compound, symmetry, system, method, remark, result
cubic Laves phase Cr2Ti, -, +2.25% [001]/[110] shear strain, HSE12, -, lowest optical-branch frequency at the BZ center (negative for an imaginary mode) 246.1 cm^-1
Al7Pt, "C2/m, No. 12", -, EAM (force field), -, shear modulus (VRH average) 43.27 GPa; VRH-averaged elastic modulus E 113.8 GPa; VRH Poisson's ratio 0.315; longitudinal wave speed cL in a polycrystal 5.621 km s⁻¹; transverse elastic wave velocity in the polycrystal 2.919 km s⁻¹; ΘD (elastic) 388.5 K
CsB3S5, "P1, No. 1", -, PBEsol, -, transverse elastic wave velocity in the polycrystal 1.933 km s⁻¹; ΘD (elastic) 226.0 K
Ag2Pt3PdS6, "C2/m, No. 12", -, r2SCAN+SOC, doubtful, harmonic mean of the directional hole effective masses 0.848 m0
Al2GaSc3N6, "P-3m1, No. 164", -, rSCAN, -, calculated lowest direct bandgap 2.376 eV
AlWO4, "C2/m, No. 12", -, r2SCAN-L, -, calculated energy band gap 1.31 eV
Ca2NiPt3, R-3m, -, r2SCAN, -, formation enthalpy -0.87 eV/atom
Al7GaN8, "Cmmm, No. 65", "(001) biaxial strain, ε = +2%", r2SCAN, -, lattice parameter a 5.857 angstrom; length of lattice vector b 16.57 angstrom; c lattice constant 2.856 angstrom; theoretical density 4.442 g cm⁻³; average distance from each atom to its closest neighbor 2.038 angstrom; shortest center-to-vertex distance in the Al coordination polyhedron 2.010 angstrom